{"formula": "TiGe3C4", "sg": "P3m1", "xc": "GFN1-xTB (tight binding)", "Debye characteristic temperature from elastic data [K]": 562.5}